Simulation summary

Formula; Space group; Functional; Average volume per atom [Å3/atom]
cubic Zr₄RhH₁₂; Im3̄m; r²SCAN; 8